{"formula": "Sc3Cu8Ag", "sg": "P3m1", "xc": "r2SCAN", "bulk modulus B [GPa]": 123}